AlMg2CuSe4 [#31], temperature: 300 by r2SCAN → lattice thermal conductivity along [001] at room temperature obtained by solving the BTE with r2SCAN force constants 4.99 W m⁻¹ K⁻¹, relative increase in r²SCAN κ_lat at room temperature on removing phonon-isotope scattering 1.37 %
Al2C2N2 [#115], temperature: 300 by r2SCAN → lattice thermal conductivity along [001] at room temperature obtained by solving the BTE with r2SCAN force constants 35.67 W m⁻¹ K⁻¹
GaMg2AgS4 [#31], temperature: 300 by r²SCAN+rVV10 → lattice thermal conductivity along [001] at room temperature obtained by solving the BTE with r2SCAN force constants 2.73 W m⁻¹ K⁻¹
AcNaS2 [#166], temperature: 300 by r2SCAN → lattice thermal conductivity along [001] at room temperature obtained by solving the BTE with r2SCAN force constants 1.14 W m⁻¹ K⁻¹
Zn4Se3S [#215], temperature: 300, grain: 20 by r²SCAN+rVV10 → lattice thermal conductivity along [001] at room temperature obtained by solving the BTE with r2SCAN force constants 17.98 W m⁻¹ K⁻¹
CuBe2GaTe4 [I-4], temperature: 300 by r²SCAN+rVV10 → lattice thermal conductivity along [001] at room temperature obtained by solving the BTE with r2SCAN force constants 17.86 W m⁻¹ K⁻¹
delafossite AlCuO2 [#166] by r2SCAN → lattice thermal conductivity along [001] at room temperature obtained by solving the BTE with r2SCAN force constants 74.78 W m⁻¹ K⁻¹, phonon mean free path at which the normalized cumulative κL reaches 0.5 (BTE with r2SCAN, T = 300 K) 83.4 nm, lattice contribution to the thermal conductivity at room temperature (directional average, single isotope per element, r2SCAN + BTE) 63.33 W m⁻¹ K⁻¹, four-phonon scattering fraction for heat-carrying modes at room temperature from the Boltzmann transport equation with r2SCAN 9.1 %, lattice thermal conductivity along the most conductive direction at room temperature (r2SCAN) 74.78 W m⁻¹ K⁻¹; vs experiment: thermal conductivity = 3.5 W/(m K) (delafossite, 298 K)
Ga2Si2O7 [#2], temperature: 300 by r2SCAN → lattice thermal conductivity along [001] at room temperature obtained by solving the BTE with r2SCAN force constants 14.59 W m⁻¹ K⁻¹, relative increase in r²SCAN κ_lat at room temperature on removing phonon-isotope scattering 0.65 %
GaCdAgTe3 [#122], temperature: 300 by r2SCAN → lattice thermal conductivity along [001] at room temperature obtained by solving the BTE with r2SCAN force constants 1.64 W m⁻¹ K⁻¹
chalcopyrite ZnSnAs2 [I-42d], temperature: 300 by r2SCAN → lattice thermal conductivity along [001] at room temperature obtained by solving the BTE with r2SCAN force constants 18.09 W m⁻¹ K⁻¹; vs experiment: thermal conductivity = 15 W/(m K) (chalcopyrite, 300 K)
HfCdO3 [#148], temperature: 300 by r2SCAN → lattice thermal conductivity along [001] at room temperature obtained by solving the BTE with r2SCAN force constants 5.93 W m⁻¹ K⁻¹
InScTe3 [#160], temperature: 300, grain: 1 by r²SCAN+rVV10 → lattice thermal conductivity along [001] at room temperature obtained by solving the BTE with r2SCAN force constants 1.47 W m⁻¹ K⁻¹
Ca2Pd3O8 [C2/m], temperature: 300 by r²SCAN+rVV10 → lattice thermal conductivity along [001] at room temperature obtained by solving the BTE with r2SCAN force constants 21.57 W m⁻¹ K⁻¹
stannite-type CdCu2SiTe4, temperature: 300 by r2SCAN → lattice thermal conductivity along [001] at room temperature obtained by solving the BTE with r2SCAN force constants 4.13 W m⁻¹ K⁻¹
SnZrO4 [#13], temperature: 300 by r²SCAN+rVV10 → lattice thermal conductivity along [001] at room temperature obtained by solving the BTE with r2SCAN force constants 12.94 W m⁻¹ K⁻¹, relative increase in κph at room temperature with all elements monoisotopic (r²SCAN including dispersion forces) 1.53 %
LiMg2GaSe4 [Pmn21], temperature: 300 by r²SCAN+rVV10 → lattice thermal conductivity along [001] at room temperature obtained by solving the BTE with r2SCAN force constants 8.06 W m⁻¹ K⁻¹